Compound; System; Functional; Remark; Result
pristine W(110); "reaction Hf(NMe2)4 → C8H23HfN4* + H* (by C-H scission; Hf(NMe2)4 = tetrakis(dimethylamido)hafnium) at a full inhibitor layer of (tert-butyl)(dimethylamino)dimethylsilane (bound by SiMe2(tBu)(NMe2) → SiC8H20N* + ½ H2; 2.0 per nm²), less one molecule per cell,, 1.48 nm² cell, gas at 10 Pa"; transition-state theory on r²SCAN+rVV10; "not checked against measurements; an unconfirmed saddle; with estimated vibrations"; "Arrhenius Ea of the reaction from the adsorbed state at 250 °C 0.45 eV; log₁₀ of the Arrhenius prefactor for the surface reaction starting from the adsorbed state, in s⁻¹, at 250 °C 13.1; log10 of the rate constant from the adsorbed state in s⁻¹ at 250 °C 8.8; log10 of the back-reaction rate constant in s⁻¹ at 250 °C -7.0; log10 of the probability of reaction per gas-surface collision at 250 °C -2.8"
pristine Ru(0001); "reaction [C6H6N]* + Si(OH)(OtBu)3 → OH* + [C6H6N]Si(OtBu)3* (Si(OH)(OtBu)3 = tris(tert-butoxy)(hydroxy)silane) at a full inhibitor layer of aniline (bound by aniline → C6H6N* + ½ H2; 1.9 per nm²), 1.57 nm² cell, gas at 10 Pa"; transition-state theory on r²SCAN+rVV10; "not checked against measurements; an unconfirmed saddle; the product can fall back, so it assumes a further step that takes 1 s; with estimated vibrations"; "log10(net TOF / s⁻¹) at 150 °C, without competing reactions -8.8; log10(net TOF / s⁻¹) at 250 °C, without competing reactions -8.7; log10(net TOF / s⁻¹) at 350 °C, without competing reactions -9.8"
a-SiO2 with an OH site density of 4.1 sites/nm²; "reaction O-H* + RuCpEt(CO)2 → O-RuEt(CO)2* + CpH (RuCpEt(CO)2 = dicarbonyl(cyclopentadienyl)(ethyl)ruthenium) at a full inhibitor layer of bis(dimethylamino)dimethylsilane (bound by SiMe2(NMe2)2 + H* → SiC4H12N* + C2H7N; 2.1 per nm²), 1.45 nm² cell"; ωB97M-V//r²SCAN+rVV10; "not checked against measurements; an unconfirmed saddle; one patch of a glass that a learned potential made; the slab has a lower form"; "transition-state energy relative to the separated reactants 1.67 eV; Ea from the adsorbed state 2.50 eV; change in transition-state energy on inhibition, inhibited minus uninhibited, most favourable site on each surface 1.09 eV"
bare a-HfO2; "reaction [C6H7N]* + HfCl4 → [C6H7N]·HfCl4* at a full inhibitor layer of aniline (bound by aniline → C6H6N* + H*; 1.7 per nm²), 1.19 nm² cell"; r²SCAN+rVV10; "not checked against measurements; an unconfirmed saddle; one patch of a glass that a learned potential made"; "transition-state energy relative to the separated reactants -0.94 eV; Ea from the adsorbed state 1.41 eV"
bare TiN(100); "reaction [C2H5S]* + Ru(EtCp)2 → EtCp* + [C2H5S]Ru(EtCp) (Ru(EtCp)2 = bis(ethylcyclopentadienyl)ruthenium) at a full inhibitor layer of diethyl disulfide (bound by Et2S2 → 2 C2H5S*; 2.8 per nm²), 1.78 nm² cell, gas at 10 Pa"; transition-state theory on r²SCAN+rVV10; "not checked against measurements; from a constrained structure, not a true saddle; its electronic state is in doubt; with estimated vibrations"; "log₁₀ of the Arrhenius prefactor for the surface reaction starting from the adsorbed state, in s⁻¹, at 250 °C 13.5; log10 of the rate constant from the adsorbed state in s⁻¹ at 250 °C -36.2"
pristine Cu(111); "(ethylcyclopentadienyl)(pyrrolyl)ruthenium adsorbed on a full inhibitor layer of aniline (bound by aniline → C6H6N* + ½ H2; 5.4 per nm²), 1.48 nm² cell"; transition-state theory on optB88-vdW//r²SCAN+rVV10; "not checked against measurements; with estimated vibrations"; "base-10 logarithm of the rate constant for desorption of the intact molecule in s⁻¹ at 150 °C 11.3; base-10 logarithm of the rate constant for desorption of the intact molecule in s⁻¹ at 250 °C 12.6"